At the PET-MAD-S 1.6+D3(BJ) (machine-learned potential) level, a 2D form of ordered InSe0.5S0.5 (space group P3m1) (thickness of 3 layers) shows a cleavage energy of 0.29 J/m2.
At the DFT-LDA level, the (001) NaSb surface (space group P21/c) (16.4 Å slab) shows an electron affinity of 2.99 eV.